Computed values

tetragonal AlAg3 in P4/nmm / DFT (r2SCAN) / density: 8.61 g/cm³ / energy above competing phases: 66 meV/atom / cohesive energy: 3.05 eV/atom / states at Fermi level: 0.29 per eV per atom; vs observed: AlAg3 (Mn type (cP20), P4332): density 8.7 g/cm³
orthorhombic Sc7As2Te2 in Imm2 / r²SCAN+rVV10 / net moment: 0.00 μB/atom
rhombohedral MoZr4C5 in R-3m, S in an interstitial position (S_{i}) / DFT (r2SCAN) / change of the cell's net moment with one S atom added: 0.00 μB
Sc10Sb3Te3 in P21/m / r²SCAN+rVV10 / energy of formation: -1.00 eV/atom
rhombohedral Cd4KAs3 in R-3m / DFT (r2SCAN) / shear modulus: 21 GPa / Young's modulus: 54 GPa
tetragonal CoBiC3O3 in I41/amd, Ni replacing Co (NiCo) / the study of a defect (r²SCAN+rVV10, against HSE06's band edges) / defect's formation energy in mid-gap, under the growth that favours it: 1.25 eV
Mo2N in I41/amd, (105) surface / DFT (r2SCAN) / surface energy: 2.42 J/m2
orthorhombic Nb2ZrC3 in Immm / DFT (r2SCAN) / adsorption energy of CO by r2SCAN: -0.752 eV
orthorhombic HfSc4N5 in Immm, neutral N vacancy defect (VN) / DFT (r2SCAN) / energy of a vacancy of the most electronegative element: 4.41 eV / change of the net moment by a vacancy: 0.00 μB
Cd2SnGeAs4 in I-4 / HSE06 with spin-orbit coupling / calculated band gap: 0.33 eV
monoclinic SnSiO3 in P2/c / hybrid DFT (HSE06) / volume: 15.1 Å³/atom
AgInTe2 in I-42d / G0W0@r²SCAN / calculated excess of the least direct gap over the band gap by G0W0, before the exciton: 0.00 eV